Computed values

Lu2Br3 [C2/m, no. 12] / r2SCAN+rVV10 shifted to the HSE06 gap / refractive index at 589 nm (at 9° from a): 2.62 / refractive index at 589 nm (along b): 3.00 / refractive index at 589 nm (nearly perpendicular to the ab plane): 3.54
YCu2O4 [C2/c, no. 15] / r2SCAN shifted to the HSE06 gap / refractive index at 589 nm (at 60° from c): 3.18 / refractive index at 589 nm (at 17° from a): 3.73 / refractive index at 589 nm (along b): 4.07
C7H13EuN2O12 [P-1] / r2SCAN+rVV10 shifted to the HSE06 gap / refractive index at 589 nm (perpendicular to the ab plane): 1.56 / refractive index at 589 nm (at 22° from a): 1.72 / refractive index at 589 nm (at 45° from b): 1.79
Ba4Co6F19 [C2, no. 5] / r2SCAN+U shifted to the HSE06 gap / refractive index at 589 nm (along c): 3.73 / refractive index at 589 nm (along b): 1.39 / refractive index at 589 nm (perpendicular to the bc plane): 1.57
Fr2AmF6 [P-3m1, no. 164] / r2SCAN shifted to the HSE06 gap / refractive index at 589 nm (across c): 1.59 / refractive index at 589 nm (along c): 1.56
MgV6O5F19 [P1, no. 1] / r2SCAN+U+rVV10 shifted to the HSE06 gap / refractive index at 589 nm (at 20° from c): 1.81 / refractive index at 589 nm (at 11° from a): 1.87 / refractive index at 589 nm (at 5° from b): 1.93
C8H14F3PS [P-1, no. 2] / r2SCAN+rVV10 shifted to the HSE06 gap / refractive index at 589 nm (at 13° from b): 1.61 / refractive index at 589 nm (nearly perpendicular to the ab plane): 1.68 / refractive index at 589 nm (at 13° from a): 1.75
Ca2BiO2(AsO4) [Cmc21, no. 36] / r2SCAN shifted to the HSE06 gap / refractive index at 589 nm (along a): 1.93 / refractive index at 589 nm (along b): 1.89 / refractive index at 589 nm (along c): 1.98
Sr2BN2Br [R-3m] / r2SCAN shifted to the HSE06 gap / refractive index at 589 nm (across c): 1.84 / refractive index at 589 nm (along c): 1.97
CdReO4F [C2/m] / r2SCAN shifted to the HSE06 gap / refractive index at 589 nm (at 26° from a): 1.84 / refractive index at 589 nm (at 45° from c): 1.87 / refractive index at 589 nm (along b): 1.87
WMoTe2Se2 [P-6m2, no. 187] / r2SCAN+rVV10 shifted to the HSE06 gap / refractive index at 589 nm (across c): 4.82 / refractive index at 589 nm (along c): 3.80
Rb2Cr4O13 [P21/c, no. 14] / r2SCAN shifted to the HSE06 gap / refractive index at 589 nm (along b): 2.01 / refractive index at 589 nm (at 17° from a): 2.01 / refractive index at 589 nm (at 19° from c): 2.07